First-principles data

Sr2Ca(BO3)2 (No. 166)
functional: DFT (r2SCAN)
energy separation between the two highest valence bands: 0.15 eV

gold(III) selenide (No. 15)
functional: r2SCAN+rVV10
energy separation between the two highest valence bands: 0.26 eV